DFT results

Within r2SCAN+rVV10, tetragonal Ag₄SbSe₄Br (I4̄) is found to have a total magnetic moment per atom of 0.0 μB/atom.
Within r2SCAN, tetragonal YAlN₂ (I4̄2d) is found to have a total magnetic moment per atom of 0.0 μB/atom.
Within rev-vdW-DF2, LiBiO3 (R3c) is found to have a total magnetic moment per atom of 0.0 μB/atom.
orthorhombic Na₂PtO₂ (Immm) was studied in r2SCAN, where its total magnetic moment per atom equals 0.0 μB/atom.
rhombohedral CsBrF₆ (R3̄) was studied in r2SCAN, where its total magnetic moment per atom equals 0.0 μB/atom.
Within r2SCAN, orthorhombic Li₃Sr₂Cu₂N₃ (Cmmm) is found to have a total magnetic moment per atom of 0.0 μB/atom.
hexagonal BaPdAs (P6̄m2) was studied in r2SCAN+rVV10, where its total magnetic moment per atom equals 0.0 μB/atom.
Within r2SCAN, orthorhombic Ba₂ZnP₂ (Ibam) is found to have a total magnetic moment per atom of 0.0 μB/atom.
Within r2SCAN+rVV10, trigonal Mg₇CdTa₄O₁₈ (P3) is found to have a total magnetic moment per atom of 0.0 μB/atom.
wurtzite BN was studied in r2SCAN+D4, where its total magnetic moment per atom equals 0.0 μB/atom.
Within r2SCAN, cubic Ba₃Ga₂O₅Cl₂ (I2₁3) is found to have a total magnetic moment per atom of 0.0 μB/atom.
Within r2SCAN, hexagonal SrClF (P6̄2m) is found to have a total magnetic moment per atom of 0.0 μB/atom.
Within optB86b-vdW, SbSiTe3 (R-3) is found to have a total magnetic moment per atom of 0.0 μB/atom.
orthorhombic MgTi₅Sb₂O₁₆ (Cmmm) was studied in r2SCAN, where its total magnetic moment per atom equals 0.0 μB/atom.
Within r2SCAN, monoclinic Cs₄WO₅ (C2) is found to have a total magnetic moment per atom of 0.0 μB/atom.
Cs2NiH6 (P-3m1) was studied in r2SCAN+rVV10, where its total magnetic moment per atom equals 0.0 μB/atom.
hexagonal RhBe₃ (P6₃/mmc) was studied in r2SCAN, where its total magnetic moment per atom equals 0.0 μB/atom.
tetragonal CaCo₂Si₂ (I4/mmm) was studied in r2SCAN, where its total magnetic moment per atom equals 0.0 μB/atom.
monoclinic Li₃Pb₂Cl₇ (C2/m) was studied in r2SCAN+rVV10, where its total magnetic moment per atom equals 0.0 μB/atom.
PtPb2 (Pa-3) was studied in PBE, where its total magnetic moment per atom equals 0.0 μB/atom.
rhombohedral LiBiNb₂S₄ (R3̄m) was studied in r2SCAN+rVV10, where its total magnetic moment per atom equals 0.0 μB/atom.
Within r2SCAN, monoclinic TlFeSe₂ (C2/m) is found to have a total magnetic moment per atom of 0.0 μB/atom.
tetragonal ZnB₂S₄ (I4̄) was studied in r2SCAN, where its total magnetic moment per atom equals 0.0 μB/atom.
trigonal CsSrBiCl₆ (P312) was studied in r2SCAN+rVV10, where its total magnetic moment per atom equals 0.0 μB/atom.
Within r2SCAN+rVV10, tetragonal BaNbN₂ (P4/nmm) is found to have a total magnetic moment per atom of 0.0 μB/atom.
Within r2SCAN+rVV10, CsP4O6Cl (P6/mmm) is found to have a total magnetic moment per atom of 0.0 μB/atom.
Within r2SCAN+rVV10, tetragonal RbAgClF₂ (I4/mcm) is found to have a total magnetic moment per atom of 0.0 μB/atom.
HfReSi (P-62m) was studied in rev-vdW-DF2, where its total magnetic moment per atom equals 0.0 μB/atom.
Within r2SCAN+rVV10, trigonal AuSbTe (P3m1) is found to have a total magnetic moment per atom of 0.0 μB/atom.
NiMn2F6 (R3) was studied in PBE+U, where its total magnetic moment per atom equals 0.2 μB/atom.
Within r2SCAN+rVV10, trigonal CsNb₆Se₈ (P3̄) is found to have a total magnetic moment per atom of 0.0 μB/atom.
Li3ReO5 (P21) was studied in r2SCAN, where its total magnetic moment per atom equals 0.0 μB/atom.